DFT-LDA predicts that monoclinic Ge2S2SeSn2Te (Pm, monoclinic) has a formation energy referenced to the Pm phases of Sn2Ge2Se3Te and Sn2Ge2S3Te of 4.710 meV/atom, a Voigt–Reuss–Hill shear modulus of 23.32 GPa, a Young's modulus (Voigt–Reuss–Hill average) of 58.22 GPa, a max. Γ phonon freq. (computed cell) of 286.4 1/cm and a Poisson's ratio ν_H in the Hill approximation of 0.248.